DFT results

We ran DFT (PBEsol) on Zn2AlNSe2 [Cmc21] and found that its K_0 is 94 GPa.

When TiAg [P4/mmm] is calculated with PET-OMat-S (machine-learned potential), the K_0 is 103 GPa.

We ran MACE-MPA-0 (machine-learned potential) on monoclinic ordered TiRhMg0.5Zn0.5 [C2/m] and found that its K_0 is 135 GPa.

When IrPd3 [Pm-3m] is calculated with PET-OMat-S (machine-learned potential), the K_0 is 191 GPa.

We ran SevenNet-l3i5 (machine-learned potential) on orthorhombic Ba4 Br1 Ge1 I1 Te1 [Imma] (Imma atomic arrangement with 100% mixed pairs) and found that its K_0 is 22 GPa.

We ran DFT (PBEsol) on trigonal As3 Ga2 In4 Sb3 [P3m1] and found that its K_0 is 50 GPa.

We ran SevenNet-l3i5 (machine-learned potential) on tetragonal Co4 Pt1 Ti5 [P4/mmm] and found that its K_0 is 155 GPa.

We ran SevenNet-l3i5 (machine-learned potential) on orthorhombic F2 S1 Th1 [Pmmn] and found that its K_0 is 119 GPa.

When trigonal Mg1 Sr2 Te3 [P-3m1] is calculated with PET-OMAD-S (machine-learned potential), the K_0 is 39 GPa.

When cubic Co2 Mg1 Ta1 [Fm-3m] (in the unit cell of MgTaRu2) is calculated with DFT (r2SCAN), the K_0 is 98 GPa.

We ran DFT (r2SCAN) on orthorhombic Ir4 Nb3 Ru5 [Pmmm] (in the unit cell of Nb3Ru5Co4) and found that its K_0 is 469 GPa.

We ran PET-OMat-S (machine-learned potential) on monoclinic Ba2 O8 Os3 [C2/m] and found that its K_0 is 104 GPa.

We ran DFT (r2SCAN) on tetragonal Co1 Ir7 [I4/mmm] and found that its K_0 is 348 GPa.

When orthorhombic Al4 As4 Ga3 N3 [Imm2] is calculated with MACE-MPA-0 (machine-learned potential) (remark: doubtful: it relaxed to a cell whose proportions differ from the given one's by over 8%), the K_0 is 82 GPa.

We ran DFT (PBEsol) on hexagonal Ba5 Ga6 [P-6m2] and found that its K_0 is 31 GPa.

We ran DFT (PBEsol) on monoclinic Cu2 Ni1 Sn4 [C2/m] and found that its K_0 is 94 GPa.

When V3Cr5 [Im-3m] is calculated with PET-OMat-S (machine-learned potential), the K_0 is 213 GPa.

We ran DFT (PBEsol) on orthorhombic Ge4 Ni1 Pt1 [P2_12_12] and found that its K_0 is 126 GPa.

When monoclinic Co3 Ge4 Ir1 [C2/m] is calculated with DFT (PBEsol), the K_0 is 161 GPa.

When trigonal Au3 Cu2 [P-3m1] is calculated with DFT (PBEsol), the K_0 is 143 GPa.

We ran DFT (PBEsol) on tetragonal Fe2 In1 Mn1 [P4/mmm] and found that its K_0 is 131 GPa.

We ran PET-OMat-S (machine-learned potential) on hexagonal C2 Pb1 Se1 Ti4 [P-6m2] and found that its K_0 is 133 GPa.

We ran DFT (r2SCAN) on rhombohedral Ag3 Nb1 S3 Se1 [R3m] and found that its K_0 is 24 GPa.

We ran PET-OMat-S (machine-learned potential) on Sr5CaLi4 [P4/mmm] and found that its K_0 is 12 GPa.

We ran MACE-MPA-0 (machine-learned potential) on monoclinic ordered Hg0.4Cd0.6Se0.6Te0.4 [Cm] and found that its K_0 is 36 GPa.

We ran PET-OMat-S (machine-learned potential) on monoclinic ordered BaMg0.5Hg0.5O2 [P2/m] and found that its K_0 is 44 GPa.

When cubic Au2 Yb1 [Fd-3m] is calculated with PET-OMat-S (machine-learned potential), the K_0 is 110 GPa.

We ran Stillinger-Weber (force field) on rhombohedral ordered Cd0.8Zn0.2S0.2Te0.8 [R3m] and found that its K_0 is 48 GPa.

We ran MACE-MPA-0 (machine-learned potential) on monoclinic Mo2 Ta5 [C2/m] and found that its K_0 is 242 GPa.

We ran HSEsol on V2PdAu [P4/mmm] and found that its K_0 is 230 GPa.

When CeRu2BP [Cmcm] is calculated with DFT (PBEsol), the K_0 is 199 GPa.

We ran DFT (PBEsol) on hexagonal Al2 Sr1 [P6/mmm] and found that its K_0 is 35 GPa.